Simulation summary

| crystal | symmetry | case | method | remark | result |
|---|---|---|---|---|---|
| MgCdNF | P3m1 | (0001) biaxial strain, ε = +3% | PBEsol | - | lattice constant a 3.615 Å; lattice constant c 5.531 Å; density 4.503 g/cm³; mean distance to the nearest neighbour 2.043 Å; shortest distance from F to its first shell of neighbours 2.013 Å; longest distance from F to its first shell of neighbours 2.013 Å |
| Hf3Nb2 | P3m1 | - | MACE-MPA-0 (machine-learned potential) | without LO-TO splitting | top optical phonon 150 cm-1 |